Simulation summary

1. InAs/GaSb₀.₉₃₇₅As₀.₀₆₂₅ on GaSb(001): HSE06+SOC CBO (GaSb0.9375As0.0625 − InAs) 0.783 eV, VBO (InAs − GaSb0.9375As0.0625) -0.546 eV, calculated band gap Eg of InAs 0.263 eV, calculated band gap Eg of GaSb0.9375As0.0625 0.500 eV
2. β-In₀.₅Al₁.₅O₃/β-Ga₁.₇₅In₀.₂₅O₃ on β-Ga₂O₃(010): a dielectric-dependent hybrid+SOC CBO (β-Ga1.75In0.25O3 − β-In0.5Al1.5O3) -1.07 eV, calculated band gap Eg of β-In0.5Al1.5O3 6.08 eV, calculated band gap Eg of β-Ga1.75In0.25O3 4.85 eV
3. Ga₀.₈₇₅In₀.₁₂₅As/Al₀.₇₅Ga₀.₂₅As₀.₇₅P₀.₂₅ on GaAs(001): HSE06+SOC CBO (Al0.75Ga0.25As0.75P0.25 − Ga0.875In0.125As) 0.264 eV, VBO (Ga0.875In0.125As − Al0.75Ga0.25As0.75P0.25) 0.567 eV, calculated band gap Eg of Ga0.875In0.125As 1.09 eV, calculated band gap Eg of Al₀.₇₅Ga₀.₂₅As₀.₇₅P₀.₂₅ 1.92 eV
4. Ga₀.₈₁₂₅Al₀.₁₈₇₅As/Al₀.₂₅Ga₀.₇₅As₀.₈₁₂₅Sb₀.₁₈₇₅ on GaAs(001): HSE06+SOC CBO (Al0.25Ga0.75As0.8125Sb0.1875 − Ga0.8125Al0.1875As) 0.104 eV, VBO (Ga0.8125Al0.1875As − Al0.25Ga0.75As0.8125Sb0.1875) -0.269 eV, calculated band gap Eg of Ga0.8125Al0.1875As 1.53 eV, calculated band gap Eg of Al₀.₂₅Ga₀.₇₅As₀.₈₁₂₅Sb₀.₁₈₇₅ 1.37 eV
5. In₀.₀₆₂₅Al₀.₁₂₅Ga₀.₈₁₂₅As/In₀.₁₂₅Ga₀.₈₇₅As₀.₈₁₂₅P₀.₁₈₇₅ on GaAs(001): HSE06+SOC CBO (In₀.₁₂₅Ga₀.₈₇₅As₀.₈₁₂₅P₀.₁₈₇₅ − In₀.₀₆₂₅Al₀.₁₂₅Ga₀.₈₁₂₅As) -0.0618 eV, VBO (In₀.₀₆₂₅Al₀.₁₂₅Ga₀.₈₁₂₅As − In₀.₁₂₅Ga₀.₈₇₅As₀.₈₁₂₅P₀.₁₈₇₅) 0.00486 eV, calculated band gap Eg of In₀.₀₆₂₅Al₀.₁₂₅Ga₀.₈₁₂₅As 1.36 eV, calculated band gap Eg of In₀.₁₂₅Ga₀.₈₇₅As₀.₈₁₂₅P₀.₁₈₇₅ 1.30 eV
6. GaP0.25Sb0.75/In0.875Al0.125As0.5P0.5 on InP(110): HSE06+SOC CBO (In₀.₈₇₅Al₀.₁₂₅As₀.₅P₀.₅ − GaP₀.₂₅Sb₀.₇₅) -0.498 eV, VBO (GaP₀.₂₅Sb₀.₇₅ − In₀.₈₇₅Al₀.₁₂₅As₀.₅P₀.₅) 0.754 eV, calculated band gap Eg of GaP₀.₂₅Sb₀.₇₅ 0.861 eV, calculated band gap Eg of In₀.₈₇₅Al₀.₁₂₅As₀.₅P₀.₅ 1.12 eV
7. Al0.8125Ga0.1875As0.4375P0.5625/AlAs0.5P0.5 on AlAs0.5P0.5(001): HSE06+SOC CBO (AlAs₀.₅P₀.₅ − Al₀.₈₁₂₅Ga₀.₁₈₇₅As₀.₄₃₇₅P₀.₅₆₂₅) -0.0655 eV, VBO (Al₀.₈₁₂₅Ga₀.₁₈₇₅As₀.₄₃₇₅P₀.₅₆₂₅ − AlAs₀.₅P₀.₅) 0.0816 eV, calculated band gap Eg of Al₀.₈₁₂₅Ga₀.₁₈₇₅As₀.₄₃₇₅P₀.₅₆₂₅ 2.04 eV, calculated band gap Eg of AlAs₀.₅P₀.₅ 2.06 eV
8. β-Ga₀.₇₅Al₁.₂₅O₃/β-Ga₁.₇₅Al₀.₂₅O₃ on β-AlGaO₃(010): a dielectric-dependent hybrid+SOC CBO (β-Ga1.75Al0.25O3 − β-Ga0.75Al1.25O3) -1.10 eV, calculated band gap Eg of β-Ga0.75Al1.25O3 6.67 eV, calculated band gap Eg of β-Ga1.75Al0.25O3 5.47 eV
9. Ga₀.₉₃₇₅In₀.₀₆₂₅Sb/In₀.₂₅Al₀.₄₃₇₅Ga₀.₃₁₂₅Sb on GaSb(001): HSE06+SOC CBO (In0.25Al0.4375Ga0.3125Sb − Ga0.9375In0.0625Sb) 0.416 eV, VBO (Ga0.9375In0.0625Sb − In0.25Al0.4375Ga0.3125Sb) 0.131 eV, calculated band gap Eg of Ga0.9375In0.0625Sb 0.499 eV, calculated band gap Eg of In₀.₂₅Al₀.₄₃₇₅Ga₀.₃₁₂₅Sb 1.05 eV
10. CdSe/Ga₀.₃₁₂₅Al₀.₆₈₇₅Sb on InAs(110): HSE06+SOC (remark: this method failed a lab check: barrier for electrons) CBO (Ga0.3125Al0.6875Sb − CdSe) 1.22 eV
11. ZnSe₀.₆₈₇₅S₀.₃₁₂₅/GaP₀.₄₃₇₅As₀.₅₆₂₅ on GaAs(110): HSE06+SOC (remark: this method failed a lab check: barrier for electrons) CBO (GaP0.4375As0.5625 − ZnSe0.6875S0.3125) 0.107 eV
12. β-AlGa₀.₇₅In₀.₂₅O₃/β-Al₀.₂₅In₀.₅Ga₁.₂₅O₃ on β-Al₀.₅In₀.₅GaO₃(010): a dielectric-dependent hybrid+SOC CBO (β-Al0.25In0.5Ga1.25O3 − β-AlGa0.75In0.25O3) -0.802 eV, calculated band gap Eg of β-AlGa0.75In0.25O3 5.53 eV, calculated band gap Eg of β-Al₀.₂₅In₀.₅Ga₁.₂₅O₃ 4.56 eV
13. YLuO3/LaScO3 on KNbO3(001): a dielectric-dependent hybrid+SOC (remark: this method failed a lab check: barrier for electrons) CBO (LaScO₃ − YLuO₃) -0.472 eV
14. β-Al₀.₂₅In₀.₅Ga₁.₂₅O₃/β-Ga₁.₇₅In₀.₂₅O₃ on β-In₀.₅Ga₁.₅O₃(001): a dielectric-dependent hybrid+SOC CBO (β-Ga1.75In0.25O3 − β-Al0.25In0.5Ga1.25O3) -0.0777 eV, calculated band gap Eg of β-Al₀.₂₅In₀.₅Ga₁.₂₅O₃ 4.47 eV, calculated band gap Eg of β-Ga1.75In0.25O3 4.50 eV
15. β-Al₀.₇₅In₀.₅Ga₀.₇₅O₃/β-Ga₂O₃ on β-Al₀.₇₅In₀.₅Ga₀.₇₅O₃(2̄01): a dielectric-dependent hybrid+SOC CBO (β-Ga₂O₃ − β-Al₀.₇₅In₀.₅Ga₀.₇₅O₃) -0.372 eV, calculated band gap Eg of β-Al₀.₇₅In₀.₅Ga₀.₇₅O₃ 4.96 eV, calculated band gap Eg of β-Ga₂O₃ 4.78 eV
16. GaSb/GaAs0.25Sb0.75 on GaSb(001): HSE06+SOC CBO (GaAs₀.₂₅Sb₀.₇₅ − GaSb) -0.292 eV, VBO (GaSb − GaAs₀.₂₅Sb₀.₇₅) 0.0281 eV, calculated band gap Eg of GaSb 0.589 eV, calculated band gap Eg of GaAs₀.₂₅Sb₀.₇₅ 0.325 eV
17. In₀.₈₁₂₅Al₀.₁₂₅Ga₀.₀₆₂₅As/In₀.₆₈₇₅Al₀.₂₅Ga₀.₀₆₂₅As₀.₉₃₇₅Sb₀.₀₆₂₅ on InP(001): HSE06+SOC CBO (In₀.₆₈₇₅Al₀.₂₅Ga₀.₀₆₂₅As₀.₉₃₇₅Sb₀.₀₆₂₅ − In₀.₈₁₂₅Al₀.₁₂₅Ga₀.₀₆₂₅As) 0.141 eV, VBO (In₀.₈₁₂₅Al₀.₁₂₅Ga₀.₀₆₂₅As − In₀.₆₈₇₅Al₀.₂₅Ga₀.₀₆₂₅As₀.₉₃₇₅Sb₀.₀₆₂₅) -0.0225 eV, calculated band gap Eg of In₀.₈₁₂₅Al₀.₁₂₅Ga₀.₀₆₂₅As 0.635 eV, calculated band gap Eg of In₀.₆₈₇₅Al₀.₂₅Ga₀.₀₆₂₅As₀.₉₃₇₅Sb₀.₀₆₂₅ 0.754 eV
18. Cd₀.₆₈₇₅Hg₀.₃₁₂₅Se/ZnTe₀.₅₆₂₅S₀.₄₃₇₅ on InP(001): HSE06+SOC CBO (ZnTe0.5625S0.4375 − Cd0.6875Hg0.3125Se) 1.43 eV, VBO (Cd0.6875Hg0.3125Se − ZnTe0.5625S0.4375) -0.215 eV, calculated band gap Eg of Cd0.6875Hg0.3125Se 0.726 eV, calculated band gap Eg of ZnTe0.5625S0.4375 1.94 eV
19. CdSe/Zn0.1875Cd0.8125Se0.375Te0.625 on CdSe0.875Te0.125(001): HSE06+SOC CBO (Zn₀.₁₈₇₅Cd₀.₈₁₂₅Se₀.₃₇₅Te₀.₆₂₅ − CdSe) 0.434 eV, VBO (CdSe − Zn₀.₁₈₇₅Cd₀.₈₁₂₅Se₀.₃₇₅Te₀.₆₂₅) -0.600 eV, calculated band gap Eg of CdSe 1.35 eV, calculated band gap Eg of Zn₀.₁₈₇₅Cd₀.₈₁₂₅Se₀.₃₇₅Te₀.₆₂₅ 1.18 eV
20. Ga0.8125Al0.1875N/Ga0.5625Al0.4375N on Ga0.8125Al0.1875N(0001): HSE06+SOC CBO (Ga0.5625Al0.4375N − Ga0.8125Al0.1875N) 0.294 eV, calculated band gap Eg of Ga0.8125Al0.1875N 3.60 eV, calculated band gap Eg of Ga0.5625Al0.4375N 4.08 eV
21. Al₀.₁₂₅Ga₀.₈₇₅As₀.₅₆₂₅P₀.₄₃₇₅/GaP₀.₀₆₂₅As₀.₉₃₇₅ on GaAs(001): HSE06+SOC CBO (GaP0.0625As0.9375 − Al0.125Ga0.875As0.5625P0.4375) -0.244 eV, VBO (Al0.125Ga0.875As0.5625P0.4375 − GaP0.0625As0.9375) -0.181 eV, calculated band gap Eg of Al₀.₁₂₅Ga₀.₈₇₅As₀.₅₆₂₅P₀.₄₃₇₅ 1.78 eV, calculated band gap Eg of GaP0.0625As0.9375 1.35 eV
22. CaZrO3/Ca0.5Pb0.5SnO3 on Ca0.5Pb0.5SnO3(001): a dielectric-dependent hybrid+SOC (remark: this method failed a lab check: barrier for electrons) CBO (Ca₀.₅Pb₀.₅SnO₃ − CaZrO₃) -1.66 eV
23. β-Ga₁.₇₅Al₀.₂₅O₃/β-Ga₁.₇₅In₀.₂₅O₃ on β-Al₀.₅In₀.₂₅Ga₁.₂₅O₃(2̄01): a dielectric-dependent hybrid+SOC CBO (β-Ga1.75In0.25O3 − β-Ga1.75Al0.25O3) -0.177 eV, calculated band gap Eg of β-Ga1.75Al0.25O3 5.14 eV, calculated band gap Eg of β-Ga1.75In0.25O3 4.84 eV
24. Zn₀.₁₂₅Mg₀.₈₇₅S₀.₅Se₀.₅/Cd₀.₈₇₅Zn₀.₁₂₅S on InP(001): HSE06+SOC CBO (Cd0.875Zn0.125S − Zn0.125Mg0.875S0.5Se0.5) -1.09 eV, VBO (Zn0.125Mg0.875S0.5Se0.5 − Cd0.875Zn0.125S) -0.321 eV, calculated band gap Eg of Zn₀.₁₂₅Mg₀.₈₇₅S₀.₅Se₀.₅ 3.54 eV, calculated band gap Eg of Cd0.875Zn0.125S 2.12 eV
25. Cd₀.₆₈₇₅Zn₀.₃₁₂₅Se/Cd₀.₃₇₅Mg₀.₆₂₅S₀.₁₈₇₅Se₀.₈₁₂₅ on InP(001): HSE06+SOC CBO (Cd0.375Mg0.625S0.1875Se0.8125 − Cd0.6875Zn0.3125Se) 0.537 eV, VBO (Cd0.6875Zn0.3125Se − Cd0.375Mg0.625S0.1875Se0.8125) 0.581 eV, calculated band gap Eg of Cd0.6875Zn0.3125Se 1.56 eV, calculated band gap Eg of Cd₀.₃₇₅Mg₀.₆₂₅S₀.₁₈₇₅Se₀.₈₁₂₅ 2.67 eV
26. GaN/Ga₀.₆₈₇₅Al₀.₃₁₂₅N on AlN(0001): HSE06+SOC CBO (Ga0.6875Al0.3125N − GaN) 0.368 eV, calculated band gap Eg of GaN 3.32 eV, calculated band gap Eg of Ga0.6875Al0.3125N 3.97 eV
27. In₀.₁₈₇₅Ga₀.₈₁₂₅As₀.₁₈₇₅P₀.₈₁₂₅/Al₀.₈₇₅Ga₀.₁₂₅As₀.₈₁₂₅P₀.₁₈₇₅ on GaAs(001): HSE06+SOC CBO (Al₀.₈₇₅Ga₀.₁₂₅As₀.₈₁₂₅P₀.₁₈₇₅ − In₀.₁₈₇₅Ga₀.₈₁₂₅As₀.₁₈₇₅P₀.₈₁₂₅) -0.180 eV, VBO (In₀.₁₈₇₅Ga₀.₈₁₂₅As₀.₁₈₇₅P₀.₈₁₂₅ − Al₀.₈₇₅Ga₀.₁₂₅As₀.₈₁₂₅P₀.₁₈₇₅) 0.263 eV, calculated band gap Eg of In₀.₁₈₇₅Ga₀.₈₁₂₅As₀.₁₈₇₅P₀.₈₁₂₅ 1.87 eV, calculated band gap Eg of Al₀.₈₇₅Ga₀.₁₂₅As₀.₈₁₂₅P₀.₁₈₇₅ 1.95 eV
28. In₀.₄₃₇₅Ga₀.₅₆₂₅As₀.₅₆₂₅P₀.₄₃₇₅/GaP₀.₄₃₇₅As₀.₅₆₂₅ on GaAs(001): HSE06+SOC CBO (GaP0.4375As0.5625 − In0.4375Ga0.5625As0.5625P0.4375) 0.361 eV, VBO (In0.4375Ga0.5625As0.5625P0.4375 − GaP0.4375As0.5625) 0.0295 eV, calculated band gap Eg of In₀.₄₃₇₅Ga₀.₅₆₂₅As₀.₅₆₂₅P₀.₄₃₇₅ 1.28 eV, calculated band gap Eg of GaP0.4375As0.5625 1.67 eV
29. AlAs0.875P0.125/GaAs0.6875P0.3125 on GaAs(110): HSE06+SOC CBO (GaAs₀.₆₈₇₅P₀.₃₁₂₅ − AlAs₀.₈₇₅P₀.₁₂₅) 0.0456 eV, VBO (AlAs₀.₈₇₅P₀.₁₂₅ − GaAs₀.₆₈₇₅P₀.₃₁₂₅) -0.528 eV, calculated band gap Eg of AlAs₀.₈₇₅P₀.₁₂₅ 1.99 eV, calculated band gap Eg of GaAs₀.₆₈₇₅P₀.₃₁₂₅ 1.50 eV
30. In0.75Al0.25P0.75Sb0.25/In0.5625Al0.4375As on InP(001): HSE06+SOC CBO (In₀.₅₆₂₅Al₀.₄₃₇₅As − In₀.₇₅Al₀.₂₅P₀.₇₅Sb₀.₂₅) -0.100 eV, VBO (In₀.₇₅Al₀.₂₅P₀.₇₅Sb₀.₂₅ − In₀.₅₆₂₅Al₀.₄₃₇₅As) 0.195 eV, calculated band gap Eg of In₀.₇₅Al₀.₂₅P₀.₇₅Sb₀.₂₅ 1.20 eV, calculated band gap Eg of In₀.₅₆₂₅Al₀.₄₃₇₅As 1.29 eV
31. GaAs/Al0.9375Ga0.0625As0.8125P0.1875 on GaAs(001): HSE06+SOC CBO (Al₀.₉₃₇₅Ga₀.₀₆₂₅As₀.₈₁₂₅P₀.₁₈₇₅ − GaAs) 0.0323 eV, VBO (GaAs − Al₀.₉₃₇₅Ga₀.₀₆₂₅As₀.₈₁₂₅P₀.₁₈₇₅) 0.625 eV, calculated band gap Eg of GaAs 1.30 eV, calculated band gap Eg of Al₀.₉₃₇₅Ga₀.₀₆₂₅As₀.₈₁₂₅P₀.₁₈₇₅ 1.96 eV
32. InAs/Ga₀.₈₁₂₅Al₀.₁₈₇₅Sb on GaSb(001): HSE06+SOC CBO (Ga0.8125Al0.1875Sb − InAs) 1.02 eV, VBO (InAs − Ga0.8125Al0.1875Sb) -0.487 eV, calculated band gap Eg of InAs 0.263 eV, calculated band gap Eg of Ga0.8125Al0.1875Sb 0.800 eV